Simulation summary

[r²SCAN] Ga7AlAs8 (F-43m), Mn on Ga's site, an ordered alloy, on the 4a site with 4 As neighbours at a mean 2.46 Å: minimum Mn–As interatomic distance in charge state 0 = 2.46 Å, off-center displacement of Mn (charge state 0) = 0.04 Å, minimum Mn–As interatomic distance in charge state -1 = 2.48 Å, off-center displacement of Mn (charge state -1) = 0.04 Å
[binary-encounter-Bethe (BEB) theory on G0W0 levels//ωB97X-D3(BJ)] gaseous ZnCl2(AsH3), name: (arsine)dichlorozinc (remark: not checked against measurements): incident electron energy at maximum ionization cross section = 70 eV
[BEEF-vdW on rev-vdW-DF2 geometries] unpassivated (110) face of rutile-structured TiO2, ordered monolayer of the carboxylic acid C12H24O2 (R-COOH → RCOO* + H*, R = undecyl, H* on a surface anion) (remark: not checked against measurements; sensitive to the slab's thickness; a small difference, which magnifies errors): grafting energy per additional molecule between grafting densities of 2.61 and 3.49 nm⁻² (negative = favourable) = -2.0 eV
[HSE06 on r2SCAN geometries] amorphous In-Zn oxide (In:Zn = 1:3), O atom (bonded to 4 Zn; 3.26 Å from the defect) (the higher in coupling of 2 such) at an O vacancy with one H 3.5 Å away (charge -1; as H on metal; the missing O was bonded to 1 In and 3 Zn; the metals nearest to the vacant site are Zn at 1.5 Å, Zn at 2.0 Å, Zn at 2.1 Å, In at 2.1 Å and In at 3.5 Å) (remark: such values missed their lab check; a learned potential made the glass; it may ionize in a larger cell; metals trap two of the electrons, and in HSE06 such forms are almost never as stable as charge +1): nuclear quadrupole coupling constant C_Q of ¹⁷O = 1.77 MHz
[PBEsol] Mn substituting for Mo at the tetragonal MoSi2(110)/N-terminated TiN(111) coincidence interface, solute coverage 1 atom per 0.71 nm², 4:9 coincidence cell, 0.1° rotation, TiN strained 0.9% and 0.6% (remark: not checked against measurements; an idealized interface, with no sites tried inside the TiN; the solute relaxes over 1 Å off that site): impurity segregation energy at the most favourable site with respect to a substitutional lattice site in bulk MoSi2 (negative = exothermic) = -0.82 eV
[PBEsol ΔSCF on r2SCAN+rVV10 geometries] amorphous Al2O3 surface with OH at an areal density of 7.2 nm⁻², C atom (in a molecule with no bond to the surface; bonded to H, 2 C and Ru; C-C 1.44 to 1.52 Å, C-Ru 2.15 Å; one of 4 alike) of intact adsorbed (benzene)(1,3-cyclohexadiene)ruthenium, θ = 0.90 nm⁻² (remark: not checked against measurements; one small patch, and a learned potential made the glass; the surface is metastable, as it has a lower form): core-level C 1s binding-energy shift (relative to C bonded to H, 2 C and Ru in gaseous Ru(C6H6)(chd), a mean over 4 such atoms) = -0.86 eV
[r²SCAN] interfacial Si dangling bond (O₂Si back-bonds) at the Si(111)/SiO2 interface, 1.4 Å into the amorphous SiO2 from interface 1, total charge 0, reaction: Si• + HCl → Si-Cl + H (remark: one path at one site in one model; the released atom ends up bonded, not free; more than one step, with one saddle converged; not checked against measurements): energy of the transition state relative to the final state = 1.48 eV
[r²SCAN] amorphous mixed oxide of indium, gallium and zinc in the atomic proportions 2:1:3, Ga atom (bonded to 4 O; to 5 O without the defect; 2.72 Å from the defect) at an O vacancy holding one H (charge +1; as H on metal; the missing O was bonded to 2 In and 1 Ga; nearest metals In at 2.1 Å, In at 2.3 Å, Ga at 2.7 Å, Zn at 3.0 Å and Ga at 3.2 Å) (remark: not checked against measurements; a learned potential made the glass; includes a lasting rearrangement of the glass; without the cell's charged background, about 0.2 eV higher per unit of positive charge; with the core hole its sign may differ): Ga 1s binding energy shift in the initial-state approximation, relative to the Ga mean in the pristine film = 0.08 eV, Ga 1s binding energy shift in the initial-state approximation, relative to the same atom without the defect = 0.21 eV
[RPBE ΔSCF on r2SCAN+rVV10 geometries] pristine tantalum (110) substrate, surface Ta atom (bonded to H and 10 Ta, and to F of the adsorbate; level with the adsorbate-free surface's top heavy atom) beside reacted HF (split into F (on Ta) and H (on Ta)), θ = 0.81 nm⁻² (remark: its lab check passed, but had no case like this; other products may be lower): Ta 4f7/2 core-level binding energy relative to EF (calibrated against one experimental peak) = 22.19 eV, EB(Ta 4f7/2) − EB(substrate Ta 4f7/2) = 0.62 eV
[r2SCAN on HSE06 geometries] zircon-type HfSiO4, Ni substitutional on Hf (Ni(Hf)), charge -2, spin 1, about C2v symmetry, nucleus: Ni with 6 O at 2.07 to 2.20 Å, part of the defect and with the most spin (remark: transition-metal guests' couplings missed their lab check; much of the isotropic part may be the PAW potential's error; the orbital term is left out, and may be large): Fermi contact term for ⁶¹Ni = 61.4 MHz
[optB88-vdW//rev-vdW-DF2] dissociation of adsorbed CoCl2 into adsorbed CoCl and adsorbed Cl on the Si-terminated (111) surface of CoSi2 precovered with 9.0 Cl per nm², lateral cell area: 1.12 nm² (remark: the same calculation in rev-vdW-DF2 missed its lab check on clean surfaces' barriers; the surface itself rearranges; the layer rearranges into a higher form than its reference, and a lower one may exist; an adsorbed state may be short-lived; the saddle has no imaginary mode on a rigid slab; may include a further rebuilding of the surface; the saddle is mainly another motion than the bond's breaking): barrier height from the adsorbed reactant to the transition state = 0.82 eV
[r2SCAN ΔSCF on r2SCAN+rVV10 geometries] (0001) face of wurtzite-structure ZnO after hydroxylation, carrying 5.6 OH bridges per nm², C atom (in CH3Ga; bonded to 3 H and Ga) of the adsorbed product of the step O-H* + O-GaMe2* → (O)2GaMe* + CH4 (earlier: GaMe3 binds at O-H and loses Me as CH4), θ = 0.92 nm⁻² (remark: not checked against measurements; the slab has an unscreened polarization field; the product may have lower forms): shift in carbon 1s binding energy from that of carbon bonded to 3 H and Ga in trimethylgallium vapour = -2.26 eV, initial-state component of the C 1s core-level binding energy shift, referenced to C bonded to 3 H and Ga in isolated gas-phase GaMe3 = -1.16 eV, final-state part of the C 1s binding-energy shift vs. C bonded to 3 H and Ga in gas-phase TMGa = -1.10 eV
[rev-vdW-DF2] cyclo[CCHCHCHCH] adsorbed on Si-terminated MnP-type RhSi(011) (axes b < a < c) precovered with 15.2 Si per nm², lateral cell area: 1.58 nm²: adsorbate net charge from Bader charge analysis = -1.27 e, adsorbate-induced work function change = -0.19 eV, top harmonic vibrational frequency of the adsorbed species = 3133 cm⁻¹
[harmonic transition-state theory on rev-vdW-DF2] dissociation of adsorbed SiH3Cl into adsorbed SiH3 and Cl on the Si-terminated C54-TiSi2(111) surface precovered with 3.7 N(CH3)2/nm², lateral cell area: 1.36 nm² (remark: this method missed its lab check on clean surfaces' barriers; an adsorbed state may be short-lived; it may split as it lands; the layer rearranges into a higher form than its reference, and a lower one may exist): log10 of the rate constant of the forward reaction in s⁻¹ at 200 °C = 3.1, log10 of the rate constant of the forward reaction in s⁻¹ at 300 °C = 4.4, log10 of the rate constant of the forward reaction in s⁻¹ at 400 °C = 5.3
[r2SCAN with a full core hole] amorphous In-Ga mixed oxide with a molar In-to-Ga ratio of 3:1, O atom (neighbours Ga at 1.89 Å (which has 4 O), Ga at 1.93 Å (4 O), In at 2.30 Å (6 O), In at 2.32 Å (5 O)), defect-free, melt-quenched sample 6, broadened by 1 eV, energy scale aligned to the experimental peak of ZnO (remark: such values missed their lab check; a learned potential made the glass): O K-edge absorption onset at a cross section of 0.25 Mb = 532.96 eV, O K-edge XAS centroid (528–548 eV) = 538.28 eV, energy position of peak 1 of 3 in the O K-edge X-ray absorption near-edge structure = 534.9 eV, energy position of oxygen K-edge XANES peak 2 of 3 = 536.9 eV, O K-edge XANES peak position (peak 3 of 3) = 546.3 eV
[r2SCAN+rVV10] Ge(100)-(2×1):H,SH (one of each per dimer, SH at the same end of every dimer in a row), band of the antisymmetric C-H stretch of CH3 bonded to N (the higher in wavenumber of 2 such; 3 modes per cell) at the reacting site after the step S-H* + Hf(NMe2)4 → S-Hf(NMe2)3* + HNMe2, A_cell = 1.3 nm² (remark: the product may have lower forms): intensity-weighted average harmonic wavenumber = 3084 cm⁻¹, 0→1 transition wavenumber (Morse oscillator estimate) = 2953 cm⁻¹, harmonic freq. (deuterated, H → D) = 2282 cm⁻¹